First-principles data

Li2TaNbO6 (space group R3) | MACE-MPA-0 (machine-learned potential) | enthalpy of mixing ΔH_mix from the R3c end members LiNbO3 and LiTaO3 -5.429 meV/atom